Simulation summary

Task: estimate the HISS result for S on O's site in HfZrO4 in Pc (on the O site with 2 Hf + 2 Zr neighbours at a mean 2.19 Å, net spin 1 μB at charge +5 and 0 μB at charge +4, in a metastable form at charge +4) (remark: it has rearranged away from the named sites; one charge is never the lowest (negative U); an unsure charge correction; one vibration describes it poorly; a lower structure may be missing; such values missed their lab check).
Answer: Huang–Rhys factor S for relaxation in charge state +5 from the geometry of charge state +4 45, energy of the effective phonon mode at charge +5, 1D configuration coordinate for the +5/+4 transition 35 meV, Huang–Rhys factor S for relaxation in charge state +4 from the geometry of charge state +5 64, energy of the effective phonon mode at charge +4, 1D configuration coordinate for the +5/+4 transition 36 meV and emission linewidth at 0 K for electron capture by the +5 charge state 0.46 eV